{"formula": "PbSn3Se4 (lead tin selenide)", "sg": "Cmmm, no. 65", "case": "tin-119 Mössbauer spectra", "xc": "r²SCAN+rVV10", "average isomer shift relative to CaSnO3 or SnO2 [mm/s]": 3.72}
{"formula": "Remeika phase Sn13Ru4La3", "case": "tin-119 Mössbauer spectra", "xc": "r²SCAN", "average isomer shift relative to CaSnO3 or SnO2 [mm/s]": 2.15}
{"formula": "intermetallic Ba2Sn8Bi", "sg": "P-1, no. 2", "case": "tin-119 Mössbauer spectra", "xc": "r²SCAN", "average isomer shift relative to CaSnO3 or SnO2 [mm/s]": 2.51}
{"formula": "intermetallic Cu2InSn", "sg": "Pmm2, no. 25", "case": "tin-119 Mössbauer spectra", "xc": "r²SCAN", "average isomer shift relative to CaSnO3 or SnO2 [mm/s]": 2.20}
{"formula": "intermetallic Ba2In2Sn5", "sg": "P4/mmm, no. 123", "case": "tin-119 Mössbauer spectra", "xc": "r²SCAN", "average isomer shift relative to CaSnO3 or SnO2 [mm/s]": 2.59}
{"formula": "Sn3Pt2NiYGd2", "sg": "Amm2, no. 38", "case": "tin-119 Mössbauer spectra", "xc": "r²SCAN", "average isomer shift relative to CaSnO3 or SnO2 [mm/s]": 1.70}
{"formula": "CuMn3Sn2S8", "sg": "R3m", "case": "119Sn Mössbauer spectrum", "xc": "r²SCAN", "average isomer shift relative to CaSnO3 or SnO2 [mm/s]": 1.53}
{"formula": "CaCu8Sn3", "sg": "P3m1", "case": "119Sn Mössbauer spectrum", "xc": "r²SCAN", "average isomer shift relative to CaSnO3 or SnO2 [mm/s]": 2.14}